Simulation summary

With r²SCAN, we obtain for BaSr2Ti3O9 (space group P-3m1) (remark: doubtful) a directionally averaged hole effective mass (harmonic mean) of 1.172 m0.

Calculations on Pb6SeTe5 (space group P-3m1) with r²SCAN (remark: doubtful) yield a directionally averaged hole effective mass (harmonic mean) of 0.136 m0.

With PW91, we obtain for half-Heusler ScPdSb (space group F-43m) (remark: doubtful: the gap is so narrow that the bands may be inverted) a directionally averaged hole effective mass (harmonic mean) of 0.296 m0.

With PBE+D3(BJ), we obtain for a sheet of rhombohedral Bi2Se3 (space group R-3m) (2 layers) a directionally averaged hole effective mass (harmonic mean) of 0.428 m0.